{"compound": "corundum (aluminium oxide)", "system": "C substitutional on Al, charge +2, spin 1/2, about C1 symmetry, nucleus: O with 3 Al at 1.86 to 2.02 Å, with the most spin", "method": "r2SCAN on HSE06 geometries", "¹⁷O CQ [MHz]": -10.4, "Voronoi spin population of the atom [electrons]": 0.667}
{"compound": "HfSiO4", "space_group": "I41/amd", "system": "vacancy of O next to a vacancy of O, charge -1, spin 1/2, about C1 symmetry, nucleus: O with 1 Si at 1.60 Å and 2 Hf at 2.05 to 2.58 Å, 2.58 Å from the atom with the most spin", "method": "r2SCAN on HSE06 geometries", "remark": "this charge is never the stable one", "¹⁷O CQ [MHz]": -2.93, "Voronoi spin population of the atom [electrons]": 0.012}
{"compound": "HfZrO4", "space_group": "Pc", "system": "interstitial O, polar orthorhombic phase, Hf and Zr in alternate (001) planes, charge -1, spin 1/2, about C1 symmetry, nucleus: O with 1 Zr at 2.05 Å and 2 Hf at 2.05 to 2.19 Å, 2.37 Å from the atom with the most spin", "method": "r2SCAN on HSE06 geometries", "remark": "this charge is never the stable one", "¹⁷O CQ [MHz]": 1.01, "Voronoi spin population of the atom [electrons]": 0.020}
{"compound": "low quartz (silicon dioxide)", "system": "defect pair of a Ge substitutional on Si and a N substitutional on O, charge 0, spin 1/2, about C1 symmetry, nucleus: O with 2 Si at 1.61 Å, 3.13 Å from the atom with the most spin", "method": "r2SCAN on HSE06 geometries", "¹⁷O CQ [MHz]": -5.27, "Voronoi spin population of the atom [electrons]": 0.004}
{"compound": "wurtzite ZnO", "space_group": "P63mc", "system": "Co on Zn's site, charge +1, spin 2, about Cs symmetry, nucleus: O with 1 Co at 1.89 Å and 3 Zn at 2.02 to 2.03 Å, 1.89 Å from the atom with the most spin, mean of 3 alike", "method": "PBEsol on HSE06 geometries", "remark": "not a gapped ground state in this method; the sign means little, as η is near 1", "¹⁷O CQ [MHz]": 0.62}
{"compound": "monoclinic zirconium oxide", "system": "Ge substitutional on Zr, charge +1, spin 1/2, about C1 symmetry, nucleus: O with 1 Ge at 1.92 Å and 3 Zr at 2.26 to 2.79 Å, 2.47 Å from the atom with the most spin", "method": "r2SCAN on HSE06 geometries", "¹⁷O CQ [MHz]": -4.29, "Voronoi spin population of the atom [electrons]": 0.116}
{"compound": "rutile (titania)", "system": "Cu substitutional on Ti, charge -2, spin 1/2, about C2h symmetry, nucleus: O with 2 Ti at 1.85 Å and 1 Cu at 2.09 Å, 2.09 Å from the atom with the most spin, mean of 2 alike", "method": "r2SCAN on HSE06 geometries", "¹⁷O CQ [MHz]": -1.86, "Voronoi spin population of the atom [electrons]": 0.011}
{"compound": "magnesia (MgO)", "system": "P substitutional on O, charge +1, spin 1, about D3d symmetry, nucleus: O with 6 Mg at 2.08 to 2.10 Å, 5.95 Å from the atom with the most spin, mean of 6 alike", "method": "r2SCAN on HSE06 geometries", "¹⁷O CQ [MHz]": 0.05, "Voronoi spin population of the atom [electrons]": 0.004}
{"compound": "monoclinic HfO2", "space_group": "P21/c", "system": "Mg on Hf's site next to N on O's site, charge +2, spin 1/2, on the O site with 3 Hf at a mean 2.08 Å, about C1 symmetry, nucleus: O with 1 N at 1.36 Å and 2 Hf at 2.15 to 2.26 Å, 1.36 Å from the atom with the most spin", "method": "r2SCAN on HSE06 geometries", "¹⁷O CQ [MHz]": -11.5, "Voronoi spin population of the atom [electrons]": 0.135}
{"compound": "indium gallium zinc oxide (InGaZnO4)", "space_group": "P2/m", "system": "Co substitutional on Ga, Ga and Zn ordered in rows, charge 0, spin 2, about Cs symmetry, nucleus: O with 1 Ga at 1.88 Å, 2 Zn at 1.97 Å and 1 Co at 2.16 Å, 2.16 Å from the atom with the most spin", "method": "r2SCAN on HSE06 geometries", "remark": "the sign means little, as η is near 1", "¹⁷O CQ [MHz]": -2.27}
{"compound": "cassiterite (stannic oxide)", "system": "Ga substitutional on Sn, charge +1, spin 1, about C2v symmetry, nucleus: O with 2 Sn at 2.19 Å and 1 Ga at 2.21 Å, with the most spin, mean of 2 alike", "method": "r2SCAN on HSE06 geometries", "¹⁷O CQ [MHz]": -10.9, "Voronoi spin population of the atom [electrons]": 0.787}
{"compound": "argutite (germanium oxide)", "system": "Ge vacancy, charge 0, spin 1, about Cs symmetry, nucleus: O with 2 Ge at 1.78 Å, 2.21 Å from the atom with the most spin, mean of 2 alike", "method": "r2SCAN on HSE06 geometries", "remark": "a lower, rearranged state exists; the state is in doubt; the ground state is unsure", "¹⁷O CQ [MHz]": 6.81, "Voronoi spin population of the atom [electrons]": 0.103}
{"compound": "hexagonal lanthanum(III) oxide", "space_group": "P-3m1", "system": "defect pair of the H interstitial and the H interstitial, charge -1, spin 1/2, about C2 symmetry, nucleus: O with 4 La at 2.30 to 2.43 Å and 2 H at 2.46 to 2.55 Å, 2.46 Å from the atom with the most spin, mean of 2 alike", "method": "r2SCAN on HSE06 geometries", "remark": "this charge is never the stable one", "¹⁷O CQ [MHz]": 1.38, "Voronoi spin population of the atom [electrons]": 0.054}
{"compound": "c-indium sesquioxide", "system": "F interstitial, charge 0, spin 1/2, about C1 symmetry, nucleus: O with 3 In at 2.11 to 2.27 Å and 1 F at 2.26 Å, with the most spin", "method": "r2SCAN on HSE06 geometries", "¹⁷O CQ [MHz]": -12.0, "Voronoi spin population of the atom [electrons]": 0.793}
{"compound": "gallium(III) arsenide (GaAs)", "system": "O substitutional on As, charge 0, spin 1/2, about C3v symmetry, nucleus: O with 3 Ga at 2.01 Å, part of the defect, 3.03 Å from the atom with the most spin", "method": "r2SCAN on HSE06 geometries", "remark": "this charge is never the stable one", "¹⁷O CQ [MHz]": 6.82, "Voronoi spin population of the atom [electrons]": 0.085}
{"compound": "monoclinic gallia", "system": "Fe substitutional on Ga, charge 0, spin 5/2, on the Ga site with 6 O at a mean 2.00 Å, about Cs symmetry, nucleus: O with 3 Ga at 1.86 to 2.07 Å and 1 Fe at 2.12 Å, 2.12 Å from the atom with the most spin, mean of 2 alike", "method": "r2SCAN on HSE06 geometries", "¹⁷O CQ [MHz]": -2.53, "Voronoi spin population of the atom [electrons]": 0.080}
{"compound": "4H-SiC", "space_group": "P63mc", "system": "B on C's site next to interstitial O, 4H polytype, charge +2, spin 1/2, on the quasi-cubic site of C, about Cs symmetry, nucleus: O with 1 B at 1.32 Å and 2 Si at 1.80 to 1.83 Å, part of the defect, 1.32 Å from the atom with the most spin", "method": "r2SCAN on HSE06 geometries", "¹⁷O CQ [MHz]": 6.08, "Voronoi spin population of the atom [electrons]": 0.112}
{"compound": "sinoite (disilicon dinitride oxide)", "system": "defect pair of an Al substitutional on Si and the N vacancy, charge -1, spin 1/2, about C1 symmetry, nucleus: O with 2 Si at 1.62 to 1.65 Å, 3.69 Å from the atom with the most spin", "method": "r2SCAN on HSE06 geometries", "¹⁷O CQ [MHz]": -5.27, "Voronoi spin population of the atom [electrons]": 0.021}